Calculated properties

Compound & Space group & System & Theory & Remark & Result \\
\hline
SiOₓ (amorphous, x = 1.5, cell formula Si$_{44}$O$_{66}$) & - & one N2 molecule, at one cell's bottleneck, in a ring of 10 Si and 9 O atoms, centred 2.48 Å from the nearest atom of the undisturbed glass, closest contact N to O 2.71 Å & r2SCAN+rVV10 & the glass is a bond-switching model & jump length across the barrier 4.9 Å; maximum net displacement of a glass atom in the jump over the barrier 0.2 Å; diffusion barrier of that individual hop from its less stable site, with coarser settings 0.11 eV; diffusion barrier of that individual hop from its more stable site, with coarser settings 0.34 eV \\
gas-phase abstraction Ru(chd)(CO)3 + O → Ru(cyclo[CH2CHCHCHCHCH])(CO)3 + OH & - & chd: 1,3-cyclohexadiene & r2SCAN-D4//ωB97X-D3(BJ) & the same calculation in ωB97M-V missed its lab check on transition metals' reaction enthalpies & Δ$_{r}$H(298 K) -89.7 kJ mol⁻¹ \\
an extra Ir atom in amorphous TiSi2O6 & - & charge +2, Fermi level at mid-gap, mean over cells' lowest sites & HSE06 on r2SCAN geometries & not checked against measurements; a learned potential made the glass; the glass settled further in some cells & solution energy (atomic Ir reference) -3.26 eV \\
c-Si & - & complex formed by a substitutional gold impurity and an interstitial oxygen atom, spin-polarized, total moment 0 μB at charge state +1 and 1 μB at charge state 0 & HISS & such values missed their lab check & emission linewidth at 0 K for electron capture by the +1 charge state 0.12 eV; 0 K emission peak width (FWHM) for capture of a VBM hole by the 0 charge state 0.11 eV \\
amorphous InGaZnO$_{4}$ cooled from the melt at 3 K/ps & - & O atom (neighbours Zn at 1.91 Å (which has 4 O), Zn at 1.97 Å (4 O), In at 2.02 Å (6 O)), no defects, quench no. 2, restructured to lower energy, spectral broadening 1 eV, energy calibration based on the experimental peak position of ZnO & r2SCAN with half a core hole & such values missed their lab check; a learned potential made the glass & 5th peak energy in O K-XANES (of 5 peaks) 546.6 eV \\
amorphous ternary oxide containing indium and gallium in a mole ratio of 1 to 5 & - & O atom (neighbours Ga at 1.83 Å (which has 4 O), Ga at 1.86 Å (4 O), Ga at 1.93 Å (4 O); 2.45 Å from the defect) at interstitial H (charge -1; as H on metal; nearest metals Ga at 1.7 Å, Ga at 1.8 Å, Ga at 2.7 Å, Ga at 3.2 Å and Ga at 3.2 Å) & LAK ΔSCF on r2SCAN geometries & not checked against measurements; a learned potential made the glass; usually not the lowest form at this charge; without the cell's charged background, about 0.2 eV higher per unit of positive charge & O 1s core-level binding energy shift relative to the O average in the defect-free film 0.15 eV \\
monoclinic HfO$_{2}$ & P2$_{1}$/c & hafnium-site niobium, charge state 0, total spin 1/2, approximate point group C1 & HSE06 hybrid DFT & - & sum of Hf atomic spin populations 0.03 electrons; sum of Nb atomic spin populations 0.78 electrons; sum of O atomic spin populations 0.19 electrons \\
TiAlN$_{2}$ & I4$_{1}$/amd & interstitial iodine atom, I replaces N and the displaced N goes off-lattice (lowest-energy site), neighbours 3 Al/3 Ti/11 N & r2SCAN meta-GGA & - & nearest I–Al separation 2.38 Å; nearest I–Ti separation 2.42 Å; nearest I–N separation 2.84 Å; off-center displacement of I from the vacancy at the nearest ideal N site 0.12 Å \\
amorphous ternary oxide containing indium and gallium in a mole ratio of 1 to 1 & - & O atom (bonded to 1 In and 2 Ga; 3.21 Å from the defect) at interstitial H (charge -1; as a hydroxyl; nearest metals Ga at 2.4 Å, In at 2.5 Å, In at 2.6 Å, Ga at 2.6 Å and Ga at 2.8 Å) & r2SCAN meta-GGA & such values missed their lab check; a learned potential made the glass; it may ionize in a larger cell; metals trap two of the electrons, and in HSE06 such forms are almost never as stable as charge +1; includes a lasting rearrangement of the glass & ¹⁷O quadrupolar coupling constant C_Q 5.28 MHz; quadrupolar asymmetry parameter η$_{Q}$ 0.38 \\
reaction Ni(CH2CHCH2)(Cp)* → Ni(CH2CHCH2)* + (Cp)* on Si-terminated NiSi2(111) precovered with 5.2 CH2CHCH2 per nm² & - & surface cell area 1.15 nm² & harmonic transition-state theory on RPBE//rev-vdW-DF2 & the surface itself rearranges; the layer rearranges into a lower form than its reference; counts from the reactant's rearranged layer; the top may be too high, as its layer is in a higher form than the reactant's; the search may have missed a lower arrangement of the layer; a lower path may have been missed; only an estimate, as no saddle converged; may be too fast, as any rise to the separated fragments isn't counted; the reactant is unbound in this method, so this means little & log10(k$_{1}$/s⁻¹), forward step, T = 200 °C -41.3; log10(k$_{1}$/s⁻¹), forward step, T = 300 °C -31.8; log10(k$_{1}$/s⁻¹), forward step, T = 400 °C -25.2 \\
amorphous InGaZnO$_{4}$ with an amorphous SiO$_{2}$ overlayer & - & O atom (bonded to 1 H at 1.01 Å, 2 In at 2.12 to 2.19 Å and 1 W at 2.37 Å; bonded to the added H and W; 6.0 Å into the amorphous InGaZnO4 from the other interface) at W on Ga's site with added H (charge +3; spin moment 1 μB; 6.8 Å into the amorphous InGaZnO4 from the interface) in a stack & PBEsol ΔSCF on HSE06 geometries & atoms' shifts narrowly missed their lab check; one small model of the interface; includes a wider rearrangement of the stack; an unsure alignment & initial-state part of ΔE$_{B}$(O 1s) w.r.t. the mean E$_{B}$ of interior sites in amorphous InGaZnO$_{4}$ with the defect absent 1.31 eV; ΔBE(O 1s), final-state component, w.r.t. avg. BE inside defect-free a-InGaZnO$_{4}$ 0.37 eV \\
sapphire (Al$_{2}$O$_{3}$) & - & complex formed by aluminum-site hafnium and an interstitial hydrogen atom, spin state with total moment 1 μB for defect charge -1 and 0 μB for defect charge -2, metastable form of the defect at charge -1 & r2SCAN meta-GGA & such values missed their lab check & structural relaxation energy of the q = -1 state from the atomic positions of the q = -2 state 1.68 eV; structural relaxation energy of the q = -2 state from the atomic positions of the q = -1 state 1.64 eV \\
perovskite BaTiO3 with 4 Nd for Ba and 4 Al for Ti in 8 formula units & - & one quasi-random cell, stress-free, space group Cc & HSE06 on r2SCAN+rVV10 geometries & not checked against measurements; 4f levels left out & calculated electronic band gap 3.83 eV \\
In$_{2}$O$_{3}$ in the amorphous state & - & In atom (bonded to 6 O; 3.41 Å from the defect) at an O vacancy holding one H (charge +1; as H on metal; the missing O was bonded to 4 In; nearest metals In at 2.0 Å, In at 2.4 Å, In at 2.5 Å, In at 2.6 Å and In at 3.4 Å) & r2SCAN meta-GGA & such values missed their lab check, which had only other elements; a learned potential made the glass & ¹¹⁵In nuclear quadrupole coupling constant (C_Q) 126 MHz; quadrupolar asymmetry parameter η$_{Q}$ 0.43 \\
amorphous Ga2O3 & - & O atom (bonded to 3 Ga; 2.96 Å from the defect) at interstitial H (charge -1; as a hydroxyl; nearest metals Ga at 2.3 Å, Ga at 2.5 Å, Ga at 2.7 Å, Ga at 2.8 Å and Ga at 3.0 Å) & r2SCAN meta-GGA & not checked against measurements; a learned potential made the glass; metals trap two of the electrons; includes a lasting rearrangement of the glass; without the cell's charged background, about 0.2 eV higher per unit of positive charge; with the core hole its sign may differ & initial-state oxygen 1s core-electron binding energy minus its mean value in the film without defects -0.11 eV; initial-state ΔBE(O 1s) vs. the same atom without the defect -0.20 eV \\
gaseous Cr(CO)4(PMe3) & - & name: tetracarbonyl(trimethylphosphine)chromium & binary-encounter-Bethe (BEB) theory on Hartree-Fock orbitals with an ωB97M-V threshold & not checked against measurements; its ionization threshold is unsure & k$_{iz}$ (Maxwellian, T$_{e}$ = 2 eV) 8.3e-16 m³/s; k$_{iz}$ (Maxwellian, T$_{e}$ = 3 eV) 5e-15 m³/s; k$_{iz}$ (Maxwellian, T$_{e}$ = 5 eV) 2.9e-14 m³/s; k$_{iz}$ (Maxwellian, T$_{e}$ = 10 eV) 1.5e-13 m³/s \\
reaction of H$_{3}$O⁺(aq) with the SiO$_{2}$ model cluster Si(OH)F$_{2}$-OSiH$_{3}$ that hydrolyzes the Si–O bond & - & microsolvated by 4 extra waters, 1 mol/L etchant, associative route & r2SCAN-D4/SMD//B3LYP-D4 & this method missed its lab check; probably too high, as the hydronium must stay beside the bond & relative Gibbs energy of the pre-reactive complex (25 °C, separated reactants as zero) 18.0 kJ mol⁻¹; first transition-state free energy referenced to the reactants at infinite separation (silicon–oxygen bond formation, 25 °C) 47.6 kJ mol⁻¹; free energy of intermediate 1 (adduct) at 25 °C with respect to the separated reactants 34.1 kJ mol⁻¹; relative free energy at 25 °C of the adduct formed as the second intermediate, with the sum of the isolated reactants set to zero 40.8 kJ mol⁻¹; relative Gibbs energy of intermediate 3 (adduct, 25 °C, separated reactants = 0) 49.6 kJ mol⁻¹; ΔG(isolated reactants → Si–O cleavage TS4) at 25 °C 57.8 kJ mol⁻¹ \\
TS geometry for migration of atomic fluorine into Mo(100) & - & F coverage 10.1 nm⁻² (8 per cell), least strongly bound atom between its lowest-energy surface and subsurface (depth ≤ 2.15 Å) sites, others stay on the surface & rev-vdW-DF2 & the saddle leads to a state with another adatom moved & z(F) − z(top atoms of clean surface) -0.84 Å; shortest F–Mo distance 2.09 Å; distance between F and its nearest F neighbour 2.35 Å; nearest-neighbor F–F distance between this atom and the rest of the layer 2.35 Å; QTAIM charge of F -0.79 e \\
α-cristobalite SiO$_{2}$(101) with a single-silanol surface concentration of 4.9 × 10¹⁴ cm⁻² & - & reaction O-H* + Sn(OMe)4 → O-Sn(OMe)3* + MeOH (first ligand exchange), 1.63 nm² supercell & RPBE//r2SCAN+rVV10 & not checked against measurements & E(pre-reaction complex) − E(surface) − E(gas-phase reactant) 0.07 eV; final-state energy with the by-product desorbed, referenced to the isolated reactants -0.16 eV; ΔE$_{rxn}$ (separated reactants → separated products, best site found) -0.16 eV; E(adsorbed products before desorption) − E(separated reactants) -0.20 eV; ΔE$_{des}$ (gaseous product) 0.04 eV \\
diffusion of the interstitial B along the (114)[1-10] symmetric tilt grain boundary in C11b WSi2 & - & - & RPBE & not checked against measurements & migration energy along [1-10] 1.59 eV; migration energy along [22-1] 1.59 eV; lowest-direction migration energy relative to bulk 0.21 eV; migration barrier in the easiest direction minus the bulk's, plus the segregation energy -1.58 eV \\
gas-phase abstraction Pt(CH3)3Cp + CH3 → Pt(CH2)(CH3)2Cp + CH4 & - & - & r2SCAN-D4//ωB97X-D3(BJ) & the same calculation in ωB97M-V missed its lab check on transition metals' reaction enthalpies & Δ$_{r}$H(298 K) -24.5 kJ mol⁻¹ \\
single Mo adatom at a B step (with a triangular microfacet) of fcc Co(111) & - & - & transition-state theory on RPBE & the same calculation in r2SCAN+rVV10 missed its lab check on barriers; the adatom is metastable, as it's lower once it enters or rearranges the surface; functionals disagree on its spin; only a scale, as the barrier is under 3 kT & ledge-diffusion hop rate per path along the step bottom at 25 °C 1.8e+11 s⁻¹; ledge-diffusion hop rate per path along the step bottom at 100 °C 2.6e+11 s⁻¹; ledge-diffusion hop rate per path along the step bottom at 250 °C 4e+11 s⁻¹; ledge-diffusion hop rate per path along the step bottom at 400 °C 5e+11 s⁻¹ \\
SiC & P6$_{3}$mc & F_C at the C core of the vacancy-type Frank partial dislocation, 4H polytype, b = 1/4[0001], ξ along ⟨11-20⟩, faulted (0001) plane, lowest-energy core among those searched, 12.3 Å line length per defect & r2SCAN meta-GGA & - & nearest-neighbour distance of F in the bulk, charge state +1 1.79 Å; Löwdin atomic charge on F in the bulk (q = +1) -0.42 e \\
solid Co(C9H21Si2)2 (C9H21Si2 has SMILES C[Si](C)(C)C=C[CH-][Si](C)(C)C) & - & molecular crystal, space group P21/c, 4 formula units per primitive cell & rev-vdW-DF2 & - & volumetric mass density 1.124 g/cc; lattice parameter (unique axis) 10.208 Å \\
amorphous 2:1:2 indium-gallium-zinc oxide & - & O atom (bonded to 2 In, 1 Ga and 1 Zn at 1.91 to 2.30 Å), pristine, quenched model 7 & HSE06 on r2SCAN geometries & such values missed their lab check; a learned potential made the glass & ¹⁷O quadrupolar coupling constant C_Q 2.97 MHz \\
Rh(CH$_{2}$CHCH$_{2}$)$_{3}$(a) → Rh(CH$_{2}$CHCH$_{2}$)$_{2}$(a) + CH$_{2}$CHCH$_{2}$(a) on iodine-precovered rhodium (111) at 3.8 I nm⁻² & - & surface cell area 1.57 nm² & r2SCAN+rVV10//rev-vdW-DF2 & the same calculation in rev-vdW-DF2 missed its lab check on clean surfaces' barriers; any barrier to entering the layer is left out; only an estimate, as no saddle converged; the slab's lower magnetic state isn't used & apparent activation energy relative to the gas-phase reactant -1.28 eV \\
LaF3(0001) & - & ligand transfer F* + SiI4 → I* + SiFI3, which hands I to a top La atom (originally bonded to 9 F), 1.33 nm² cell & r2SCAN+rVV10 & other bonds change too & ZPE correction to the activation energy from the adsorbed state -0.01 eV; ZPE correction to the transition-state energy (vs. separated reactants) 0.00 eV; zero-point vibrational energy correction to the overall reaction energy, separated reactants to separated products 0.02 eV \\
the reaction ZrCpCl2* + Al(CH3)2Cl2* → Zr(CH3)CpCl2* + Al(CH3)Cl2* on Al-terminated D023-ZrAl3(110) & - & - & rev-vdW-DF2 & - & length of the breaking Al-C bond in the transition state 3.54 Å; length of the forming Zr-C bond in the transition state 2.74 Å; rigid-slab imaginary frequency at the first-order saddle point, given as a positive number 28 cm-1; net charge on the adsorbate at the saddle point (Bader partitioning) -1.24 e; ΔZPE‡ (forward) 0.01 eV \\
V_O–F complex near the Al$_{2}$O$_{3}$/4H-SiC(0001) interface & - & 0.8 Å into a-Al$_{2}$O$_{3}$ from interface 1 (a-Al$_{2}$O$_{3}$ on Si-face (0001) 4H-SiC) & HSE06 hybrid DFT & one site in one model; includes a wider rearrangement of the stack; not checked against measurements & reaction energy ΔE for passivation with F$_{2}$ molecules as the atom reservoir (ΔE < 0 if exothermic, E$_{F}$ at midgap in 4H-SiC) -5.39 eV; defect passivation reaction energy from HF evolving 1/2 H$_{2}$, exothermic negative, E$_{F}$ at midgap of 4H-SiC -2.48 eV \\
Mg substituting for Co at the coincidence interface of Si-terminated CoSi2(111) with Ta-terminated WC-type TaN(0001) & - & substituting for Co 1.4 Å from the interface plane, one solute atom per 0.86 nm², matched at 7:12 surface cells, rotated by 10.9°, TaN strained by -2.2% and -2.2% & r2SCAN meta-GGA & not checked against measurements; an idealized interface, with no sites tried inside the TaN & segregation energy from its most stable form, off the lattice sites beside an empty Co site, in bulk CoSi2 (negative if bound) -0.91 eV \\
PtO–cyclooctadiene bond scission, PtO(cod)* → PtO* + cod*, on the (111) surface of platinum & - & cod: 1,5-cyclooctadiene & r2SCAN+rVV10//rev-vdW-DF2 & the same calculation in rev-vdW-DF2 missed its lab check; a much lower path may exist; DFT didn't follow the whole path & barrier height from the adsorbed reactant to the transition state 1.78 eV \\
wurtzite GaN & P6$_{3}$mc & complex formed by gallium-site germanium and gallium-site lithium, lowest-energy configuration for each charge state & DD-r2SCAN & not checked against measurements & lowest principal value of the elastic dipole tensor for q = -1, E$_{F}$ = E$_{VBM}$ (positive = expansive) -1.4 eV; intermediate principal double-force moment of the defect (elastic dipole, positive = expansive), charge -1, Fermi level at the top of the valence band -1.1 eV; highest principal component of the elastic dipole tensor, P$_{max}$ (charge state -1, Fermi level at the valence band maximum, positive for expansion of the host) 1.0 eV \\